wurtzite-phase AlN(0001) layer between two platinum (111) contacts held at the same potential, 8 cation planes thick, fcc Pt strained to fit the film, abrupt single-domain model, with 1/3 H added for each outermost cation at its top interface
functional: PBEsol with a finer k-mesh on r2SCAN+rVV10 geometries
remark: not checked against measurements; an electrode reconstructed
energy of the up-polarized state relative to the down-polarized state: 0.48 J m-2